1. Si(100)-(2×1), with one F on each dimer atom, etch step (*Si)2CF2 + HF(g) → (*Si)CHF2 + *SiF (HF breaking the C-Si back bond; once the site has reacted with 1 F2; C in place of the reacting Si atom), 1.18 nm² cell: HSE06-D3(BJ)//r2SCAN+rVV10 (remark: its k-points omit Γ, so the gap may be too wide) computed electronic band gap of the thin slab prior to the step, with surface states included 1.92 eV, E_HOMO − E_vac of the slab before reaction -7.17 eV, position of the slab's lowest empty level prior to reaction, with the vacuum level set to zero -5.25 eV, computed E_gap (thin slab, incl. surface states, TS) 1.86 eV, computed post-reaction thin-slab bandgap (products adsorbed, surface states included) 2.06 eV
2. F-terminated α-cristobalite SiO2(101) (4.9 F nm⁻²), etch step (*O)SiF3 + FNO(g) → *ONO + SiF4(g) (FNO breaking the last Si-O back bond; once the site has reacted with 2 HF), lateral cell size: 1.63 nm²: HSE06-D3(BJ)//r2SCAN+rVV10 computed electronic band gap of the thin slab prior to the step, with surface states included 8.10 eV, E_HOMO − E_vac of the slab before reaction -10.12 eV, position of the slab's lowest empty level prior to reaction, with the vacuum level set to zero -2.02 eV, computed HOMO–LUMO gap of the thin slab after the step (including surface states, any gaseous product removed) 4.91 eV, highest occupied eigenvalue of the reacted slab, referenced to the vacuum level, with no gas-phase products present -9.50 eV, lowest unoccupied eigenvalue of the reacted slab, referenced to the vacuum level, with no gas-phase products present -4.59 eV